- BaTa36Re10P4 (space group P4/mmm): r2SCAN+rVV10 formation energy -0.40 eV/atom
- Mg16ReSb7N24 (space group Pm), spin-restricted: r2SCANh formation energy -0.53 eV/atom
- InAlCl4 (space group Pnna): HSE06 formation energy -1.48 eV/atom
- SrCaYBiO6 (space group P-1): r2SCAN formation energy -2.66 eV/atom
- LiNbO3-type ZnGeO3 (space group R3c): HSE06 formation energy -1.57 eV/atom
- TiCo2Cu (space group Fm-3m): r2SCAN formation energy -0.09 eV/atom
- LiBeVO4 (space group I-4): r2SCANh formation energy -2.66 eV/atom
- GaAsSe3 (space group P3m1): r2SCAN+rVV10 formation energy -0.35 eV/atom
- NaBeB3O6 (space group C2221): r2SCAN formation energy -2.56 eV/atom
- ZnAl2GeAs4 (space group P2221): HSE06 formation energy -0.41 eV/atom
- Zn9O8(OH)F (space group P1): HSE06+D3 formation energy -1.55 eV/atom
- Nb12Al5SiC6 (space group P-62m): r2SCAN formation energy -0.59 eV/atom
- Sm4RhSn4 (space group C2/m): r2SCAN formation energy -0.89 eV/atom
- In14Ga13Sn2P27 (space group Pm): r2SCANh formation energy -0.40 eV/atom
- PdIn3 (space group Pnma): r2SCAN formation energy -0.33 eV/atom
- Tl2ReO5 (space group P321): r2SCAN formation energy -1.37 eV/atom